Simulation summary

DFT (r2SCAN) predicts that a Co atom occupying a W lattice site in SrWO4 in C2/c, No. 15 (1 in every 4 substituted) has a total spin moment per cell of 3 Bohr magnetons and a maximum local spin moment of 1.660 Bohr magnetons.
optB88-vdW gives an As atom occupying a S lattice site (next to 2 Au) in LaAuS2 in Pc, No. 7 (1 in every 16 substituted) a total spin moment per cell of 1 Bohr magnetons.
DFT (r2SCAN) gives a neutral Zn vacancy in CoPd6Zn in P4/mmm, No. 123 (supercell of 32 atoms) (remark: doubtful) a total spin moment per cell of 14.37 Bohr magnetons.
BEEF-vdW predicts that Ti substituting for Zn in spinel ZnGa2O4 in Fd-3m (1 in 4) (remark: doubtful: the moment doesn't fit the electron count, so bands are partly filled on this k-mesh) has a total spin moment per cell of 1.707 Bohr magnetons and a maximum local spin moment of 1.374 Bohr magnetons.